First-principles data

When a S substitutional on P (site 1 of 3) in tetragonal ordered InP0.375Sb0.625 in P4mm (site fraction 1/6) is calculated with LDA, the electronic density of states near the Fermi level (within about 0.4 eV) is 0.405 states/eV per atom.
We ran rev-vdW-DF2 on an Au substitutional on Pt (6-fold site) in monoclinic Ba3Pt7Ga2 in C2/m (site fraction 1/21) and found that its electronic density of states near the Fermi level (within about 0.4 eV) is 0.381 states/eV per atom.
When Sn substituting for Co (6-fold site) in Hf4Co7Ge6 in Im-3m (1 in 14) is calculated with HSE06, the electronic density of states near the Fermi level (within about 0.4 eV) is 0.458 states/eV per atom.
When a Li substitutional on Zn in tetragonal Ni2ZnAl2 in P4/mbm (12.5% Li-doped) is calculated with SG4, the electronic density of states near the Fermi level (within about 0.4 eV) is 0.283 states/eV per atom.